Computed values

ZrTiS6 in #6 | derived from perturbation theory for the dielectric response (r2SCAN) | Δn (in-plane): 0.312
PdGe2Se2S2 in #10 | derived from perturbation theory for the dielectric response (r2SCAN) | Δn (in-plane): 0.449
GaOCl in #29 | derived from perturbation theory for the dielectric response (r2SCAN) | Δn (in-plane): 0.016
SiOSe in #36 | derived from perturbation theory for the dielectric response (r2SCAN) | Δn (in-plane): 0.514
LiAu2PS4 in I222 | derived from perturbation theory for the dielectric response (r2SCAN) | Δn (in-plane): 0.074
Hg(SCN)2 in #12 | derived from perturbation theory for the dielectric response (r2SCAN) | Δn (in-plane): 0.646
Pb2Fe(CN)6 in #147 | derived from perturbation theory for the dielectric response (r2SCAN) | Δn (in-plane): 0.000